HSE06 gives a C–Al defect pair (C_{O}–Al_{Hf}) in HfZrO4 in No. 7 (polar orthorhombic phase, Hf and Zr in alternate (001) planes, charge 0, spin 1/2, on the O site with 2 Hf and 1 Zr at a mean 2.11 Å, about C1 symmetry, nucleus: Zr with 7 O at 2.09 to 2.26 Å, 3.15 Å from the atom with the most spin) (remark: the isotropic part lacks core polarization) an axial ⁹¹Zr hyperfine coupling b (A∥ = a + 2b) of -1.52 MHz. transition-state theory on HSE06-D3(BJ)//r2SCAN+rVV10 with a ωB97M-V cluster correction gives the reaction O-H* + O-SiH3* → (O)2SiH2* + H2 (later ligand exchange; following O-H* + SiH3(NiPr2) → O-SiH3* + HNiPr2; the grafted Si is bonded to one O of the surface) on Si(100)-2×1 surface with one OH and one H per dimer and all OH groups aligned on one side of the row (cell area 1.18 nm²) (remark: r2SCAN+rVV10 missed its lab check on barriers; may be largely strain) a log10 of the rate constant of crossing the barrier in s⁻¹ (100 °C) of -11.2, a log10 of the rate constant of crossing the barrier in s⁻¹ (200 °C) of -6.5, a log10 of the rate constant of crossing the barrier in s⁻¹ (300 °C) of -3.5 and a log10 of the rate constant of crossing the barrier in s⁻¹ (400 °C) of -1.3. LDA predicts that antipolar Pbca-HfO2 with 6.25% of the host cations replaced by strontium and 6.25% by molybdenum (unstressed, disorder represented by a single Hf28Sr2Mo2O64 quasirandom cell) (remark: not checked against measurements) has a shortest edge of the pseudocubic cell of 4.979 Å, a middle edge of the pseudocubic cell of 5.030 Å and a longest edge of the pseudocubic cell of 5.184 Å. ωB97X-D3(BJ) gives the gas-phase RuCl2(CO)3 + Al(CH3)3 ligand-exchange product complex before dissociation into Ru(CH3)Cl(CO)3 and Al(CH3)2Cl (calculated as a singlet) a Ru-Cl distance (bond that the reaction breaks) of 2.47 Å, a Ru-Cl Mayer bond order (bond that the reaction breaks) of 0.53, a Al-C distance (bond that the reaction breaks) of 3.77 Å, a Al-C Mayer bond order (bond that the reaction breaks) of 0.00, a Ru-C distance (bond that the reaction forms) of 2.12 Å and a Ru-C Mayer bond order (bond that the reaction forms) of 0.94. rev-vdW-DF2 predicts that the reaction Zr(CH3)2Cp2* → Zr(CH3)2(Cp)* + (Cp)* on Si-terminated ZrSi2(021) (axes c < a < b) (remark: this method missed its lab check; the path may rise further; only an estimate, as no saddle converged) has an activation barrier from the adsorbed reactant of 2.13 eV and an energy of the transition state relative to the gas-phase reactant of 0.89 eV. RPBE on r2SCAN+rVV10 geometries gives Zr single atom on free-standing 1L 1T-PtSe2 with one V_Pt (remark: the same calculation in r2SCAN+rVV10 missed its lab check; may not be converged; the atom pulls one of the sheet's from its place) an energy relative to the free atom (at the transition state for passing through) of -5.46 eV and an energy relative to an adatom on the pristine sheet (at the transition state for passing through) of -2.17 eV. HSE06 gives a F–Ca defect pair (F_{O}–Ca_{Zr}) in monoclinic ZrO2 (charge 0, spin 1/2, on the O site with 3 Zr at a mean 2.09 Å, about C1 symmetry, nucleus: O with 2 Zr at 2.06 to 2.14 Å, 1 O at 2.13 Å and 1 Ca at 2.36 Å, with the most spin) (remark: this charge is never the stable one) a principal ¹⁷O hyperfine value (smallest in size) of 48.7 MHz, a principal ¹⁷O hyperfine value (middle in size) of 50.5 MHz, a principal ¹⁷O hyperfine value (largest in size) of -241 MHz and a core-polarization part of the isotropic ¹⁷O hyperfine coupling of 83.5 MHz. ωB97M-V with measured sublimation enthalpies and rev-vdW-DF2's formation energy of the solid predicts that the reaction Ru(chd)(CO)3(g) + Al(C2H5)3(g) → RuAl(s) + chd(g) + 3 C2H4(g) + 3 CO(g) + 3/2 H2(g) (chd: 1,3-cyclohexadiene) (remark: this method missed its lab check) has a reaction enthalpy at 298 K of 2.56 eV. rev-vdW-DF2 predicts that CCO adsorbed on the Rh (100) facet (remark: this method missed its lab check) has a formation energy (against CH4(g), H2O(g) and H2(g)) of 2.35 eV. ωB97X-D3(BJ) predicts that the gas-phase ligand-exchange TS for B(CH2CH3)(CH3)2 + Zn(C2H5)2 → B(CH2CH3)2(CH3) + Zn(C2H5)(CH3) (singlet PES, step 2/2) has a magnitude of the imaginary frequency of 211 cm-1, a B-Zn distance (additional bond between the two reactants) of 2.27 Å, a B-Zn Mayer bond order (additional bond between the two reactants) of 0.15 and a total Hirshfeld charge on the first reactant's atoms of -0.21 e. rev-vdW-DF2 predicts that the reaction Co(acac)2* + H* → Co(acac)* + Hacac* on Si-terminated CoSi2(111) precovered with 8.1 H per nm² (1.49 nm² cell, Hacac: acetylacetone (enol), acac: acetylacetonate) (remark: this method missed its lab check on clean surfaces' barriers; the layer has a lower arrangement that the search missed; the barrier may be too high, as the path starts above the reactants' lowest state; DFT didn't follow the whole path) has an activation barrier from the separately adsorbed reactants of 1.20 eV. LC-ωPBE-D3(BJ)/SMD//B3LYP-D4 predicts that the aqueous cleavage of the Hf-N bond of HfF3-NHHf(OH)3 (a cluster model of the oxidised surface of a nitride of Hf) by HF with H3O⁺ (3 further explicit waters, etchant at 1 mol/L, its parts already together, a path on which the metal first binds the new group) (remark: this method missed its lab check; the metal has fewer neighbors than in many solids, so may react far more easily than its film; the metal may hold too few waters; ωB97M-V's barriers on metals are below measured ones; forms with a further bridge, which can be much lower, were left out) has a Gibbs energy barrier at 25 °C (largest rise from the reactants or any minimum reached first) of 56.0 kJ/mol and a log10 of the Eyring rate per bond in s⁻¹ (25 °C, 1 mol/L of preassociated etchant) of 3.0. PBEsol gives 1/2⟨111⟩ edge dislocation with an C interstitial in Nb in No. 229 (dislocation with b = 1/2⟨111⟩ lying along ⟨112⟩ in the (110) slip plane, defect–image distance 8.0 Å along the line) a distance from C to its nearest atom (at the core) of 2.12 Å, a Löwdin charge of C (at the core) of -0.66 e, a distance of its best site from the core's centre of 2.3 Å and an excess Voronoi volume of its best site in the clean core of 3.2 %. DD-PBE0 on HSE06 geometries gives Pd replacing Zn in ZnO (charge +1, spin 3/2, about C3v symmetry, nucleus: Pd with 4 O at 2.03 to 2.06 Å, part of the defect and with the most spin) a net spin on the atom (in its Voronoi cell) of 1.685 electrons. PBEsol gives diffusion of interstitial He in BN in No. 216 (path: the lowest for long-range travel, charge 0) (remark: not checked against measurements) a migration barrier of 2.35 eV, a migration volume (positive if pressure raises the barrier) of 1.5 Å³, a slope of the migration barrier with tensile biaxial strain in the (001) plane of -56 meV/%, a slope of the migration barrier with tensile strain under uniaxial stress along [110] (minimum over orientations) of -96 meV/% and a slope of the migration barrier with tensile strain under uniaxial stress along [110] (maximum over orientations) of 40 meV/%. rev-vdW-DF2 predicts that the reaction SiH2Cl2* → SiHCl2* + H* on Si-terminated Mo3Si(110) precovered with 8.9 Cl per nm² (1.35 nm² cell) (remark: this method missed its lab check on clean surfaces' barriers; the barrier may be too low, as DFT didn't follow the whole path; it binds differently on the clean surface) has an energy of the transition state less that on the clean surface, both relative to the gas of 3.05 eV. HSE06 predicts that an Al–Al defect pair (Al_{Si}–Al_{Si}) in 4H-SiC (lowest-energy structure taken separately for each charge) (remark: the pair may not be bound; its two charges lie on unlike sites or axes; not checked against measurements) has a transition level above valence band (-1/-2) of 0.88 eV, a pressure coefficient of the transition level's height above the valence band (-1/-2) of 3 meV/GPa and a pressure coefficient of the transition level's depth below the conduction band (-1/-2) of 0 meV/GPa. HSE06+D3(BJ)//r2SCAN+rVV10 gives a single Fe adatom on clean InAs(110) (remark: the same calculation in r2SCAN+rVV10 missed its lab check on metal adatoms; the adatom is metastable, as it's lower once it enters or rearranges the surface; it lies within the top layers, so is no ordinary adatom; D3's coefficients switch near this geometry; functionals disagree on its spin) an adsorption energy from the free atom (negative if bound) of -2.039 eV. LDA gives wurtzite ZnO co-doped with Na (8.33% of cation sites) and B (8.33% of cation sites) (unstressed, disorder represented by a single Zn40Na4B4O48 quasirandom cell) (remark: not checked against measurements) a longitudinal sound speed along c at open circuit of 6.28 km/s. RPBE//r2SCAN+rVV10 predicts that the ligand transfer Cl* + HCOOH → HCOO* + HCl, which hands HCOO to a top Ga atom (originally bonded to 3 N and 2 Cl) on GaN(0001) with Cl:Ga(top) = 3:4 (1.05 nm² supercell) (remark: r2SCAN+rVV10 missed its lab check on barriers; a higher saddle may lie on the way; the polar slab has an unscreened field) has an activation barrier (from the adsorbed state) of 1.19 eV and a transition-state energy (relative to the separated reactants) of 1.65 eV. rev-vdW-DF2 gives the band of the symmetric Si-Cl stretch of Cl bonded to Si (the 2nd highest in wavenumber of 3 such; one mode per cell) at the reacting site after the step O-H* + Si2Cl6 → O-Si(SiCl3)Cl2* + HCl (SiCl3 = trichlorosilyl) on amorphous InGaZnO4 with a surface OH density of 6.9 nm⁻² (1.2 nm² surface cell) (remark: such values missed their lab check in r2SCAN+rVV10; one small patch, and a learned potential made the glass; the product may have lower forms) a harmonic wavenumber of 436 cm-1. HSE06 gives the C_Te + V_Te pair on opposite faces of a free-standing 2H-MoTe2 monolayer (remark: a lower bound, as the guest's own compounds aren't counted; not checked against measurements) a formation energy when neutral (Mo-rich, with C from graphite) of 2.83 eV and a formation energy when neutral (Te-rich, with C from graphite) of 3.83 eV. G0W0@ωB97X-D3(BJ)//ωB97X-D3(BJ) gives gaseous C3F6 (name: hexafluoropropene) (remark: not checked against measurements) a binding energy of occupied level 10 (counted from the highest, with levels of like energy grouped) of 20.7 eV, a binding energy of occupied level 11 (counted from the highest, with levels of like energy grouped) of 21.2 eV, a binding energy of occupied level 12 (counted from the highest, with levels of like energy grouped) of 21.5 eV, a binding energy of occupied level 13 (counted from the highest, with levels of like energy grouped) of 22.7 eV, a binding energy of occupied level 14 (counted from the highest, with levels of like energy grouped) of 24.6 eV and a binding energy of occupied level 15 (counted from the highest, with levels of like energy grouped) of 27.1 eV. r²SCAN predicts that a Ga atom (bonded to 4 O; 3.93 Å from the defect) at an O vacancy (charge +2; the missing O was bonded to 1 Ga and 2 Zn; nearest metals Zn at 2.0 Å, Ga at 2.0 Å, Zn at 2.2 Å, Ga at 3.2 Å and Zn at 3.2 Å) in a-GaZnO (Ga:Zn = 1:2) (remark: such values missed their lab check; a learned potential made the glass; includes a lasting rearrangement of the glass; the sign means little, as η is near 1) has a quadrupole coupling C_Q of ⁷¹Ga of 9.5 MHz and a field-gradient asymmetry η of 0.92.